[r²SCAN] alpha-quartz germania (P3₁21), Ag_{Ge}: distance from the Ag atom to its nearest neighbour, O (charge -1) = 1.99 Å, displacement of the Ag atom from the lattice site (charge -1) = 0.05 Å, distance from the Ag atom to its nearest neighbour, O (charge -2) = 2.08 Å, displacement of the Ag atom from the lattice site (charge -2) = 0.31 Å, distance from the Ag atom to its nearest neighbour, O (charge -3) = 2.31 Å, displacement of the Ag atom from the lattice site (charge -3) = 0.32 Å